1. AgLi2Cl3 [Immm], (010) facet, 5.2 Å film: revPBE calculated minimum direct band gap 3.366 eV
2. wurtzite GaN, (10-10) facet, 8.4 Å film: HSE06@PBE calculated minimum direct band gap 2.679 eV; vs measured: bulk GaN (wurtzite, P63mc): band gap = 3.39 eV (298 K)
3. Bi4Se3Te3 [P2/m]: HSE calculated minimum direct band gap 0.542 eV
4. B1 KF: GGA-PBEsol calculated minimum direct band gap 6.189 eV; vs measured: band gap = 10.7 eV (rocksalt)